Calculated properties

We ran RPBE on F at the Σ5 (210)[001] symmetric tilt grain boundary in fcc Au (one solute atom per 0.76 nm²) (remark: the same calculation in r2SCAN missed its lab check) and found that its energy change on moving the solute from a substitutional site in bulk Au to the most stable segregation site is -0.34 eV.